First-principles data

When C10H9Cl2N3Zn [P-1] is calculated with r²SCAN+rVV10 shifted to the HSE06 gap, the threshold energy for direct absorption of 1 per micrometer is 3.93 eV, the calculated blueshift of the absorption onset from the bandgap is 0.04 eV, the threshold energy for direct absorption of 10 per micrometer is 3.97 eV, the absorption coefficient at 589 nm from direct transitions is 0.00 per μm and the maximum theoretical PV efficiency for a 0.5-micrometer-thick absorber (direct absorption only) is 0.1 %.

We ran r²SCAN+rVV10 shifted to the HSE06 gap on C₁₂H₈Cl₂N₄Ni [Fdd2] and found that its threshold energy for direct absorption of 1 per micrometer is 3.92 eV, its calculated blueshift of the absorption onset from the bandgap is 0.52 eV, its threshold energy for direct absorption of 10 per micrometer is 4.85 eV, its absorption coefficient at 589 nm from direct transitions is 0.00 per μm and its maximum theoretical PV efficiency for a 0.5-micrometer-thick absorber (direct absorption only) is 0.2 %.

When NaLiZnP₂O₇ [C222₁] is calculated with r²SCAN shifted to the HSE06 gap, the threshold energy for direct absorption of 1 per micrometer is 7.25 eV, the calculated blueshift of the absorption onset from the bandgap is 0.86 eV, the threshold energy for direct absorption of 10 per micrometer is 7.99 eV, the absorption coefficient at 589 nm from direct transitions is 0.00 per μm and the maximum theoretical PV efficiency for a 0.5-micrometer-thick absorber (direct absorption only) is 0.0 %.

When Rb3Y2ScS6 [C2/m] is calculated with r²SCAN+rVV10 shifted to the HSE06 gap, the threshold energy for direct absorption of 1 per micrometer is 3.83 eV, the calculated blueshift of the absorption onset from the bandgap is 0.75 eV, the threshold energy for direct absorption of 10 per micrometer is 3.91 eV, the absorption coefficient at 589 nm from direct transitions is 0.00 per μm and the maximum theoretical PV efficiency for a 0.5-micrometer-thick absorber (direct absorption only) is 0.2 %.

We ran r²SCAN+rVV10 shifted to the HSE06 gap on C₆H₆N₂S [P2₁/c] and found that its threshold energy for direct absorption of 1 per micrometer is 3.35 eV, its calculated blueshift of the absorption onset from the bandgap is 0.03 eV, its threshold energy for direct absorption of 10 per micrometer is 3.83 eV, its absorption coefficient at 589 nm from direct transitions is 0.00 per μm and its maximum theoretical PV efficiency for a 0.5-micrometer-thick absorber (direct absorption only) is 1.9 %.

We ran r²SCAN shifted to the HSE06 gap on Ca₂O(SO₄) [C2/m] and found that its threshold energy for direct absorption of 1 per micrometer is 5.20 eV, its calculated blueshift of the absorption onset from the bandgap is 0.22 eV, its threshold energy for direct absorption of 10 per micrometer is 7.23 eV, its absorption coefficient at 589 nm from direct transitions is 0.00 per μm and its maximum theoretical PV efficiency for a 0.5-micrometer-thick absorber (direct absorption only) is 0.0 %.

We ran r²SCAN+U shifted to the HSE06 gap on LiMnF₄·H₂O [Pnma] and found that its threshold energy for direct absorption of 1 per micrometer is 3.79 eV, its calculated blueshift of the absorption onset from the bandgap is 0.09 eV, its threshold energy for direct absorption of 10 per micrometer is 3.84 eV, its absorption coefficient at 589 nm from direct transitions is 0.00 per μm and its maximum theoretical PV efficiency for a 0.5-micrometer-thick absorber (direct absorption only) is 0.3 %.

We ran r²SCAN+rVV10 shifted to the HSE06 gap on KNbOBr2Cl2 [C2] and found that its threshold energy for direct absorption of 1 per micrometer is 3.05 eV, its calculated blueshift of the absorption onset from the bandgap is 0.07 eV, its threshold energy for direct absorption of 10 per micrometer is 3.16 eV, its absorption coefficient at 589 nm from direct transitions is 0.00 per μm and its maximum theoretical PV efficiency for a 0.5-micrometer-thick absorber (direct absorption only) is 4.2 %.

We ran r²SCAN+rVV10 shifted to the HSE06 gap on RbTl₂ZnBr₅ [I4/mcm] and found that its threshold energy for direct absorption of 1 per micrometer is 3.98 eV, its calculated blueshift of the absorption onset from the bandgap is 0.17 eV, its threshold energy for direct absorption of 10 per micrometer is 4.31 eV, its absorption coefficient at 589 nm from direct transitions is 0.00 per μm and its maximum theoretical PV efficiency for a 0.5-micrometer-thick absorber (direct absorption only) is 0.1 %.

We ran r²SCAN+U shifted to the HSE06 gap on Bi₂FeInO₆ [R3] and found that its threshold energy for direct absorption of 1 per micrometer is 3.51 eV, its calculated blueshift of the absorption onset from the bandgap is 0.04 eV, its threshold energy for direct absorption of 10 per micrometer is 3.63 eV, its absorption coefficient at 589 nm from direct transitions is 0.00 per μm and its maximum theoretical PV efficiency for a 0.5-micrometer-thick absorber (direct absorption only) is 1.2 %.

When C₁₃H₁₆ClNOS [P1̄] is calculated with r²SCAN+rVV10 shifted to the HSE06 gap, the threshold energy for direct absorption of 1 per micrometer is 4.45 eV, the calculated blueshift of the absorption onset from the bandgap is 0.00 eV, the threshold energy for direct absorption of 10 per micrometer is 4.48 eV, the absorption coefficient at 589 nm from direct transitions is 0.00 per μm and the maximum theoretical PV efficiency for a 0.5-micrometer-thick absorber (direct absorption only) is 0.0 %.

We ran r²SCAN+rVV10 shifted to the HSE06 gap on TlCeGeS4 [P-1] and found that its threshold energy for direct absorption of 1 per micrometer is 3.01 eV, its calculated blueshift of the absorption onset from the bandgap is 0.18 eV, its threshold energy for direct absorption of 10 per micrometer is 4.95 eV, its absorption coefficient at 589 nm from direct transitions is 0.00 per μm and its maximum theoretical PV efficiency for a 0.5-micrometer-thick absorber (direct absorption only) is 2.7 %.

We ran r²SCAN+rVV10 shifted to the HSE06 gap on CaB2O(OH)6·2H2O [P-1] and found that its threshold energy for direct absorption of 1 per micrometer is 7.75 eV, its calculated blueshift of the absorption onset from the bandgap is 0.48 eV, its threshold energy for direct absorption of 10 per micrometer is 8.68 eV, its absorption coefficient at 589 nm from direct transitions is 0.00 per μm and its maximum theoretical PV efficiency for a 0.5-micrometer-thick absorber (direct absorption only) is 0.0 %.

When AlNb₃(PO₄)₆ [R3] is calculated with r²SCAN shifted to the HSE06 gap, the threshold energy for direct absorption of 1 per micrometer is 4.58 eV, the calculated blueshift of the absorption onset from the bandgap is 0.08 eV, the threshold energy for direct absorption of 10 per micrometer is 4.68 eV, the absorption coefficient at 589 nm from direct transitions is 0.00 per μm and the maximum theoretical PV efficiency for a 0.5-micrometer-thick absorber (direct absorption only) is 0.0 %.

We ran r²SCAN+rVV10 shifted to the HSE06 gap on Bi3SeBr7 [P3m1] and found that its threshold energy for direct absorption of 1 per micrometer is 3.14 eV, its calculated blueshift of the absorption onset from the bandgap is 0.25 eV, its threshold energy for direct absorption of 10 per micrometer is 3.46 eV, its absorption coefficient at 589 nm from direct transitions is 0.00 per μm and its maximum theoretical PV efficiency for a 0.5-micrometer-thick absorber (direct absorption only) is 2.9 %.

We ran r²SCAN shifted to the HSE06 gap on MgZn₂TeO₆ [C2/c] and found that its threshold energy for direct absorption of 1 per micrometer is 3.91 eV, its calculated blueshift of the absorption onset from the bandgap is 0.28 eV, its threshold energy for direct absorption of 10 per micrometer is 4.83 eV, its absorption coefficient at 589 nm from direct transitions is 0.00 per μm and its maximum theoretical PV efficiency for a 0.5-micrometer-thick absorber (direct absorption only) is 0.1 %.